First-principles data

formula, space group, system, functional, remark, result
Ni adsorbed on free-standing monolayer 1T-PtS₂, -, -, dielectric-dependent range-separated hybrid r2SCAN, such values missed their lab check, (2+/+) defect level above the top of the valence band -0.08 eV; (2+/+) defect level below the bottom of the conduction band 3.24 eV; (+2/+1) transition level referenced to vacuum -7.35 eV
O diffusion into the Si-terminated C54-TiSi₂(111) surface, -, "axes a < b < c, the most weakly bound atom of an adsorbed layer of 10.3 O atoms/nm² (7 per cell), with the others left on the surface, from its most stable site on the surface to that up to 2.15 Å deep", BEEF-vdW + harmonic transition-state theory on rescaled rev-vdW-DF2 geometries and vibrations, "not checked against measurements; the clean surface is partly reconstructed; metastable, as a structure with one of the layer's atoms under the surface lies lower", log10 of the rate coefficient in 1/s at 200 °C -19.2; log10 of the rate coefficient in 1/s at 300 °C -13.7; log10 of the rate coefficient in 1/s at 400 °C -9.7
wurtzite BeO, P63mc, "B on Be's site, charge -1, B relaxed off the site, no free-carrier scattering, 1e20 defects/cm³, averaged over directions", r2SCAN + T-matrix and Boltzmann transport, this method missed its lab check on dopants that give free carriers, phonon thermal conductivity at 300 K with the defect's mass mismatch but unchanged force constants 350 W m⁻¹ K⁻¹
bilayer of WSSe (Se-W-S from the bottom) on MoSSe (Se-Mo-S from the bottom) sliding from AbA BaB to AbA CbC stacking, -, "anion positions in capital letters, lowest plane first, strained to remove the lattice mismatch", optB86b-vdW, not checked against measurements; sensitive to the choice of valence shells, layer-layer binding energy in the AbA BaB registry 25.47 meV/Å^2; energy barrier along the sliding pathway from the AbA BaB-stacked structure 24.82 meV per unit cell; interlayer sliding barrier per unit area starting from the AbA BaB configuration 2.750 meV/Å^2; activation barrier Ea along the sliding path from AbA CbC stacking 4.71 meV per unit cell; max. interlayer shear stress (initial stacking AbA BaB) 597 MPa
amorphous HfAl₂O₅ network, -, "reaction Al-O + H2O → Al-OH + H-O of one molecule with one Al-O bond, for cleavage of an individual 1.71 Å Al–O bond chosen for a low-lying transition state, target Al bearing 4 O, departing O shared by 2 Al and 1 Hf at 123° and 128° to that bond", transition-state theory on r2SCAN+rVV10, not checked against measurements; a learned potential made the glass; other bonds change too; may be several orders of magnitude too high; the search is unsure in glasses with a metal; the attacked bond doesn't fully break; no tunnelling or back reaction, "common logarithm of the rate constant in s⁻¹ at T = 25 °C, given a molecule neighboring the bond 5.3; log10 of the reaction rate per bond in s⁻¹ at 25 °C, in equilibrium with the gas at 1 bar 3.8"
monoclinic zirconium(IV) oxide, P2₁/c, "point defect Se_O, defect charge 0, O site with CN = 3, host d(O–Zr) = 2.05–2.16 Å", DFT (r2SCAN), "such values missed their lab check, which had only other elements", "Zr 3d binding energy shift from the defect-free crystal in the initial-state approximation, for one atom 2.5 Å from the defect centre (lower value of 2 site types at this distance) -0.21 eV; initial-state Zr 3d core-level shift (CLS, binding-energy scale) from pristine bulk for one atom in the shell 2.5 Å from the defect center, higher in value of the shell's 2 site classes -0.15 eV; Zr 3d XPS binding energy shift from the pristine host (initial-state approximation, one atom 2.7 Å away from the defect center) 0.09 eV; Zr 3d XPS binding energy shift from the pristine host (initial-state approximation, one atom 2.9 Å away from the defect center) 0.05 eV; Zr 3d XPS binding energy shift from the pristine host (initial-state approximation, one atom 3.2 Å away from the defect center) 0.10 eV; Zr 3d XPS binding energy shift from the pristine host (initial-state approximation, one atom 3.4 Å away from the defect center) 0.19 eV"
wurtzite GaN doped with 8.33% La on the cation sites, -, "(0001) layer biaxially strained by +2%, one Ga₄₄La₄N₄₈ quasirandom cell, no configurational averaging", DFT (r2SCAN), not checked against measurements, longitudinal wave velocity along the c axis at constant electric displacement 7.29 km/s
Al₅W, P6₃22, paired Al and W vacancies, DFT (r2SCAN), this method missed its lab check on diffusion in compounds; a lower path may exist; uses lower magnetic states in which it wasn't relaxed, "activation energy for migration within the ab plane 3.89 eV; sum of defect formation energy and basal-plane migration barrier, stoichiometric crystal at 300 °C 7.02 eV; Em (⊥ c) from the lowest metastable minimum on the path 3.52 eV"
3C-carborundum, -, "point defect Zn_Si, lowest-energy configuration for each charge state", DFT (r2SCAN), not checked against measurements, isotropic elastic dipole in charge state -2 with the Fermi level at the VBM (positive for lattice expansion) 7.9 eV
"indium gallium oxide (amorphous, 1 In per 5 Ga)", -, "Ga atom (neighbours O at 1.84, 1.84, 1.86 and 1.89 Å; nearest metal Ga at 2.92 Å; 4.32 Å from the defect) at an O vacancy (charge +1; the missing O was bonded to 1 In and 2 Ga; nearest metals Ga at 1.8 Å, In at 2.0 Å, Ga at 2.5 Å, Ga at 3.4 Å and Ga at 3.5 Å)", HSE06 on r2SCAN geometries, a learned potential made the glass, atomic s spin population ρs in the PAW sphere 0.005 electrons; p component of the local spin magnetization in the PAW sphere 0.005 electrons; d-orbital spin population in the atom's PAW sphere 0.000 electrons
a-InGaZnO (In:Ga:Zn = 2:1:1), -, "O atom (bonded to 3 In and 1 Ga; 2.76 Å from the defect) at interstitial H (charge +1; as a hydroxyl; nearest metals Zn at 2.3 Å, In at 2.6 Å, In at 2.7 Å, In at 2.9 Å and In at 2.9 Å)", DFT (r2SCAN), "not checked against measurements; a learned potential made the glass; without the cell's charged background, about 0.2 eV higher per unit of positive charge; with the core hole its sign may differ", initial-state oxygen 1s core-electron binding energy minus its mean value in the film without defects 0.34 eV; defect-induced initial-state shift in the O 1s binding energy of the same atom -0.01 eV
gaseous Ga(MeCp)Me2⁻, -, "doublet, anion of: dimethyl(methylcyclopentadienyl)gallium", ωB97X-D3(BJ), -, zero-point energy 4.917 eV
Si(110):H (1 H per top Si), -, "etch step (*Si)(*SiH)2SiF + HCl(g) → (*Si)(*SiH)SiClF + *SiH2 (HCl breaking the Si-Si chain bond), 1.25 nm² supercell", HSE06-D3(BJ)//r2SCAN+rVV10 with a ωB97M-V cluster correction, r2SCAN+rVV10 missed its lab check on barriers, activation energy Ea with respect to the adsorbed reactant state 1.95 eV; saddle-point energy relative to the separated-reactant asymptote 1.73 eV; reverse activation barrier 1.74 eV
"indium gallium oxide (amorphous, 2 In per 1 Ga)", -, "In atom (neighbours O at 2.04, 2.06, 2.14, 2.28 and 2.30 Å; nearest metal Ga at 3.29 Å; 5.08 Å from the defect) at an O vacancy (charge +1; the missing O was bonded to 1 In and 2 Ga; nearest metals Ga at 2.1 Å, Ga at 2.5 Å, In at 2.6 Å, In at 3.3 Å and Ga at 3.3 Å)", HSE06 on r2SCAN geometries, a learned potential made the glass; it may ionize in a larger cell; this form is never the stable one in HSE06, atomic s spin population ρs in the PAW sphere 0.009 electrons; p component of the local spin magnetization in the PAW sphere 0.003 electrons; d-orbital spin population in the atom's PAW sphere 0.001 electrons
SiO₂/Si₀.₇₅Ge₀.₂₅(001) strained to Si, -, "Si dangling bond (backed by two Si and one Ge, a model of the Pb1 centre) near the interface, 1.0 Å into the Si0.75Ge0.25 from interface 1, total charge 0, reaction: Si• + HF → Si-F + H", HISS, "one path at one site in one model; a route with other bond changes is lower; an end point may not be fully relaxed; more than one step, with one saddle converged; the path dips below its start; not checked against measurements", forward reaction barrier 2.10 eV
a-Si₃N₄ with 4.3 NH₂/nm² and 4.3 NH/nm², -, "(cyclopentadienyl)trimethoxohafnium adsorbed on a full inhibitor layer of acetic acid (bound by AcOH + NH2* → C2H3O2* + NH3; 4.3 per nm²), less one molecule per cell,, 1.16 nm² surface unit cell", transition-state theory on rev-vdW-DF2//r2SCAN+rVV10, not checked against measurements; one patch of a glass that a learned potential made; the slab has a lower form; with estimated vibrations, Arrhenius activation energy for molecular desorption (250 °C) 0.74 eV; log10 of the molecular desorption rate constant in s⁻¹ at 150 °C 9.5; log10 of the molecular desorption rate constant in s⁻¹ at 250 °C 11.2; log10 of the molecular desorption rate constant in s⁻¹ at 350 °C 12.3